First-principles data

We ran optB86b-vdW on a bilayer of H-WSTe (S-W-Te from the bottom) in AbA BaB stacking (sites lettered from the bottom, anions in capitals) (remark: not checked against measurements; rough, as the gap is nearly or fully closed) and found that its valence-band maximum (VBM) vs. vacuum above the slab is -3.289 eV and its CBM vs. vacuum (top surface) is -3.211 eV.